First-principles data

At the DFT-LDA level, a substitutional lead impurity at the gallium site (next to 4 Bi) in Bi2Ga2InSb (space group P3m1, No. 156) (1 in 8) shows a substitution energy of 0.56 eV. At the PBE+D3(BJ) level, Si substituting for Al in InAlS3 (space group R-3) (1 in 6) (remark: doubtful: it includes the strain energy of another functional's geometry) shows a substitution energy of 2.30 eV.